DFT results

Calculations on a Sn<sub>Si</sub>-C<sub>i</sub> pair in Si (charge -1, spin 1/2, about Cs symmetry, nucleus: Sn with 4 Si at 2.55 to 2.63 Å, part of the defect, 3.24 Å from the atom with the most spin) with DD-PBE0 on HSE06 geometries (remark: probably depends on the cell's size) yield a N↑ − N↓ in the atom's Voronoi cell of 0.030 electrons.
Calculations on Mg on Sn's site in rutile SnO2 (P42/mnm) (charge -1, spin 1/2, about Cs symmetry, nucleus: Sn with 6 O at 1.99 to 2.17 Å, 2.17 Å from the atom with the most spin) with HSE06 yield a N↑ − N↓ in the atom's Voronoi cell of -0.006 electrons, a s-orbital spin population in the atom's PAW sphere of -0.003 electrons, a p contribution to the site's PAW-sphere spin magnetisation of -0.006 electrons, a d-orbital spin population in the atom's PAW sphere of -0.003 electrons and a N<sub>f</sub>↑ − N<sub>f</sub>↓ in the atom's PAW sphere of 0.001 electrons.
With PBEsol on HSE06 geometries, we obtain for a V<sub>Hf</sub>-V<sub>O</sub> pair in ordered Hf<sub>0.5</sub>Zr<sub>0.5</sub>O<sub>2</sub> (Pc, monoclinic) (polar orthorhombic phase, Hf and Zr in alternate (001) planes, charge -1, spin 1/2, on the O site with 2 Hf and 1 Zr at a mean 2.11 Å, about C1 symmetry, nucleus: Hf with 7 O at 2.06 to 2.25 Å, 3.82 Å from the atom with the most spin) (remark: this charge is never the stable one) a N↑ − N↓ in the atom's Voronoi cell of 0.004 electrons.
Calculations on P on Si's site next to interstitial O in 4H-SiC (P63mc) (4H polytype, charge 0, spin 1/2, on the hexagonal site of Si, about Cs symmetry, nucleus: Si with 4 C at 1.88 to 1.90 Å, 2.71 Å from the atom with the most spin, mean of 2 alike) with r2SCAN on HSE06 geometries (remark: this charge is never the stable one) yield a N↑ − N↓ in the atom's Voronoi cell of 0.042 electrons.
Calculations on a F<sub>O</sub>-P<sub>Si</sub> pair in α-quartz SiO<sub>2</sub> (charge +1, spin 1/2, about C1 symmetry, nucleus: Si with 4 O at 1.59 to 1.68 Å, 2.97 Å from the atom with the most spin, mean of 2 alike) with PBEsol on HSE06 geometries (remark: this charge is never the stable one) yield a N↑ − N↓ in the atom's Voronoi cell of 0.002 electrons.
Calculations on Ti on Si's site in beta-Si3N4 (P63/m) (charge -2, spin 1, about Cs symmetry, nucleus: Si with 4 N at 1.65 to 1.77 Å, 2.82 Å from the atom with the most spin) with DD-PBE0 on HSE06 geometries yield a N↑ − N↓ in the atom's Voronoi cell of 0.023 electrons.
Calculations on the V<sub>P</sub> defect in GaP (charge -2, spin 1/2, about C2 symmetry, nucleus: P with 4 Ga at 2.34 to 2.41 Å, 2.41 Å from the atom with the most spin, mean of 2 alike) with HSE06 (remark: this charge is never the stable one) yield a N↑ − N↓ in the atom's Voronoi cell of 0.037 electrons, a s-orbital spin population in the atom's PAW sphere of 0.004 electrons, a p contribution to the site's PAW-sphere spin magnetisation of 0.015 electrons and a d-orbital spin population in the atom's PAW sphere of 0.001 electrons.
With PBEsol on HSE06 geometries, we obtain for a P<sub>N</sub>-V<sub>N</sub> pair in GaN (charge 0, spin 1/2, about Cs symmetry, nucleus: P with 4 Ga at 2.21 to 2.26 Å, part of the defect, 3.57 Å from the atom with the most spin) a N↑ − N↓ in the atom's Voronoi cell of -0.002 electrons.
With HSE06, we obtain for the V<sub>Hf</sub> defect in monoclinic HfO<sub>2</sub> (charge +1, spin 1/2, about C1 symmetry, nucleus: Hf with 7 O at 2.02 to 2.24 Å, 4.22 Å from the atom with the most spin) (remark: a lower, rearranged state exists; the state is in doubt) a N↑ − N↓ in the atom's Voronoi cell of 0.009 electrons, a s-orbital spin population in the atom's PAW sphere of 0.001 electrons, a p contribution to the site's PAW-sphere spin magnetisation of 0.003 electrons and a d-orbital spin population in the atom's PAW sphere of 0.005 electrons.
Calculations on a vacancy of Hf in HfSiO4 (I41/amd) (charge -3, spin 1/2, about Cs symmetry, nucleus: Hf with 8 O at 2.11 to 2.26 Å, 4.56 Å from the atom with the most spin) with r2SCAN on HSE06 geometries (remark: this charge is never the stable one) yield a N↑ − N↓ in the atom's Voronoi cell of -0.001 electrons.
With DD-PBE0 on HSE06 geometries, we obtain for the Fe<sub>Zr</sub> defect in monoclinic ZrO<sub>2</sub> (charge +1, spin 5/2, about C1 symmetry, nucleus: Zr with 7 O at 2.04 to 2.29 Å, 3.15 Å from the atom with the most spin) a N↑ − N↓ in the atom's Voronoi cell of 0.000 electrons.
With DD-PBE0 on HSE06 geometries, we obtain for B on Si's site in Si2N2O (Cmc21) (charge 0, spin 1/2, about C1 symmetry, nucleus: Si with 1 O at 1.61 Å and 3 N at 1.69 to 1.81 Å, 1.81 Å from the atom with the most spin, mean of 2 alike) a N↑ − N↓ in the atom's Voronoi cell of -0.001 electrons.
Calculations on N on Ge's site in diamond-cubic Ge (Fd-3m) (at the measured lattice, charge 0, spin 1/2, about C3v symmetry, nucleus: Ge with 1 N at 2.12 Å and 3 Ge at 2.49 to 2.50 Å, with the most spin, mean of 3 alike) with PBEsol on HSE06 geometries (remark: probably depends on the cell's size; sensitive to the k-mesh) yield a N↑ − N↓ in the atom's Voronoi cell of 0.065 electrons.
With PBEsol on HSE06 geometries, we obtain for a C<sub>Si</sub>-V<sub>Si</sub> pair in zincblende Si<sub>0.5</sub>Ge<sub>0.5</sub> (an ordered alloy, charge -1, spin 1/2, about Cs symmetry, nucleus: Si with 4 Ge at 2.40 to 2.41 Å, 2.41 Å from the atom with the most spin, mean of 2 alike) (remark: the ground state is unsure; may be spin-contaminated) a N↑ − N↓ in the atom's Voronoi cell of 0.045 electrons.
Calculations on the Zn<sub>Ga</sub> defect in monoclinic Ga<sub>2</sub>O<sub>3</sub> (charge +1, spin 1, on the Ga site with 4 O at a mean 1.84 Å, about Cs symmetry, nucleus: Ga with 6 O at 1.92 to 2.06 Å, 2.04 Å from the atom with the most spin, mean of 2 alike) with DD-PBE0 on HSE06 geometries yield a N↑ − N↓ in the atom's Voronoi cell of -0.005 electrons.
With HSE06, we obtain for a vacancy of Ga in zinc-blende GaAs (F-43m) (charge 0, spin 3/2, about C3v symmetry, nucleus: Ga with 4 As at 2.45 to 2.46 Å, 6.19 Å from the atom with the most spin, mean of 3 alike) a N↑ − N↓ in the atom's Voronoi cell of 0.010 electrons, a s-orbital spin population in the atom's PAW sphere of 0.001 electrons, a p contribution to the site's PAW-sphere spin magnetisation of 0.007 electrons and a d-orbital spin population in the atom's PAW sphere of 0.001 electrons.